Simulation summary

crystal & symmetry & case & method & result \\
\hline
HfZrCoNi & Amm2 & +2% biaxial strain in the (001) plane & DFT-r2SCAN & density of states N(E) averaged over approximately E_F ± 0.2 eV 0.747 states/eV per atom; ⟨v_F⟩ 3.197 10⁵ m/s; E_strained − E_unstrained 4.042 meV atom⁻¹; average in-plane stress (tensile positive) 2.002 GPa \\
Ge2MnSe4 & R-3m & at p = 2 GPa & DFT-r2SCAN & density of states N(E) averaged over approximately E_F ± 0.2 eV 0.380 states/eV per atom; spin polarization near the Fermi level 48.59 %; largest local spin magnetic moment μ_spin 3.923 μ_B \\
CuPtAl2 & Pmmm & - & optB88-vdW & density of states N(E) averaged over approximately E_F ± 0.2 eV 0.295 states/eV per atom; ⟨v_F⟩ 8.046 10⁵ m/s \\
Sr2Mn2OTe2F2 & I4/mmm & cell parameters taken from Sr2Mn2OSe2F2 & vdW-DF2 & density of states N(E) averaged over approximately E_F ± 0.2 eV 0.130 states/eV per atom; largest local spin magnetic moment μ_spin 4.011 μ_B \\
TiMoSSe3 & P3m1 & +0.8% biaxial strain in the (0001) plane & vdW-DF3-opt2 & density of states N(E) averaged over approximately E_F ± 0.2 eV 0.357 states/eV per atom; E_strained − E_unstrained 1.546 meV atom⁻¹; average in-plane stress (tensile positive) 1.515 GPa \\
BeAu2 & I4/mmm & - & DFT-HSE06 & density of states N(E) averaged over approximately E_F ± 0.2 eV 0.208 states/eV per atom; ⟨v_F⟩ 12.88 10⁵ m/s \\
HfAu4Al & Cmmm & - & DFT-r2SCAN & density of states N(E) averaged over approximately E_F ± 0.2 eV 0.143 states/eV per atom; Drude plasma energy ħω_p averaged over directions 4.274 eV; ρ_0λ averaged over transport directions 27.88 10⁻¹⁶ Ω m² \\
V2AgGa & P4/mmm & - & DFT-PBEsol & density of states N(E) averaged over approximately E_F ± 0.2 eV 0.951 states/eV per atom; ⟨v_F⟩ 3.079 10⁵ m/s; Voigt–Reuss–Hill shear modulus 49.52 GPa; Hill Young's modulus E_H 135.3 GPa; single-crystal elastic constant C11 194.3 GPa; single-crystal elastic constant C12 181.4 GPa \\
SrLaAg2As2 & P-3m1 & cell parameters taken from SrLaAg2Sb2 & DFT-HSE06 & density of states N(E) averaged over approximately E_F ± 0.2 eV 0.375 states/eV per atom \\
CrB-type yttrium monosilicide & - & +1.5% biaxial strain parallel to (100) & DFT-r2SCAN & density of states N(E) averaged over approximately E_F ± 0.2 eV 0.503 states/eV per atom; ⟨v_F⟩ 4.613 10⁵ m/s; E_strained − E_unstrained 5.710 meV atom⁻¹; average in-plane stress (tensile positive) 2.683 GPa \\
YZrNi4Al2 & P-6m2 & cell parameters taken from ScZrNi4Al2 & HSE12s+SOC & density of states N(E) averaged over approximately E_F ± 0.2 eV 0.560 states/eV per atom \\
MnPd5 & Cmmm & - & r²SCAN+rVV10 & density of states N(E) averaged over approximately E_F ± 0.2 eV 0.749 states/eV per atom; spin polarization near the Fermi level -22.31 %; largest local spin magnetic moment μ_spin 4.241 μ_B \\
LaPtAl4Ge2 & R-3m & - & optPBE-vdW & density of states N(E) averaged over approximately E_F ± 0.2 eV 0.230 states/eV per atom \\
La2AuCu & Fm-3m & - & DFT-HSE06 & density of states N(E) averaged over approximately E_F ± 0.2 eV 0.669 states/eV per atom; ⟨v_F⟩ 4.167 10⁵ m/s; Voigt–Reuss–Hill shear modulus 21.91 GPa; Hill Young's modulus E_H 58.64 GPa; single-crystal elastic constant C11 89.47 GPa; single-crystal elastic constant C12 45.81 GPa \\
BaCuGe & P-6m2 & - & DFT-PBEsol & density of states N(E) averaged over approximately E_F ± 0.2 eV 0.832 states/eV per atom; ⟨v_F⟩ 3.493 10⁵ m/s; Drude plasma energy ħω_p averaged over directions 4.190 eV; Drude ħω_p (ab-plane component) 5.011 eV; ħω_p,c 1.563 eV; ρ_0λ averaged over transport directions 16.21 10⁻¹⁶ Ω m² \\
In4NSb3 & R3m & - & DFT (LDA) & density of states N(E) averaged over approximately E_F ± 0.2 eV 0.186 states/eV per atom \\